Relaxed structures from a DFT study of the aqueous cleavage of the Al-P bond of Al(OH)2(H2O)-PH2 (a cluster model of AlP) by OH⁻; 3 further explicit waters, hydrolysis

They can include metastable forms and fragments. Learned potentials proposed many of the starting structures.

The reactants' complex (1 Al, 13 H, 7 O and 1 P atoms, charge -1, singlet), relaxed in B3LYP-D4 in a continuum of water:
22
pbc="F F F"
O -0.031 0.694 -1.986
Al -0.167 -0.957 -1.35
O -1.627 -0.858 -0.343
O 1.303 -1.278 -0.403
P -0.418 -2.678 -2.983
O -0.187 0.266 3.313
O 1.98 0.519 1.525
O -1.697 1.311 1.292
O 0.556 2.436 0.033
H 0.57 0.82 -2.733
H -1.733 0.507 0.708
H 1.46 -2.191 -0.127
H 1.146 1.871 0.583
H -1.401 -2.016 -3.771
H 0.671 -2.28 -3.809
H -0.803 0.672 2.648
H 1.757 -0.172 0.849
H 1.298 0.408 2.224
H -1.883 -1.659 0.133
H -0.977 1.845 0.886
H 0.365 1.862 -0.753
H -0.183 0.879 4.063

The products' complex (1 Al, 13 H, 7 O and 1 P atoms, charge -1, singlet), relaxed in B3LYP-D4 in a continuum of water:
22
pbc="F F F"
O -1.189 0.188 -2.528
Al -0.957 -0.708 -1.016
O -1.797 -2.258 -1
O 0.746 -1.067 -0.67
P -0.217 -1.276 2.95
O 2.421 0.607 0.552
O 0.172 2.586 -2.418
O -1.52 0.446 0.206
O 0.324 2.463 0.408
H -1.015 -0.291 -3.35
H -2.724 -2.261 -1.273
H 1.163 -1.801 -1.14
H 1.822 -0.06 0.11
H -0.237 -1.773 4.281
H 1.099 -0.752 3.032
H 2.531 0.283 1.458
H 0.289 2.653 -1.444
H -0.312 1.73 -2.524
H -1.517 0.101 1.113
H 0.176 -2.506 2.362
H 1.135 1.919 0.523
H -0.394 1.779 0.368

An intermediate (1 Al, 13 H, 7 O and 1 P atoms, charge -1, singlet), relaxed in B3LYP-D4 in a continuum of water:
22
pbc="F F F"
O -0.608 0.062 -2.446
Al -0.634 -0.857 -0.947
O -1.784 -2.167 -1.048
O 1.012 -1.289 -0.501
P -1.239 -1.139 3.131
O 2.362 0.284 1.202
O 0.665 2.431 -2.151
O -1.16 0.249 0.411
O 0.534 2.28 0.602
H -1.45 0.211 -2.899
H -1.95 -2.675 -0.243
H 1.536 -1.834 -1.104
H 1.892 -0.349 0.592
H -0.68 -2.36 2.646
H -2.578 -1.633 3.082
H 2.185 -0.051 2.094
H 1.555 2.333 -2.522
H 0.216 1.557 -2.316
H -1.221 -0.226 1.389
H -0.588 1.071 0.529
H 1.274 1.682 0.868
H 0.662 2.417 -0.369
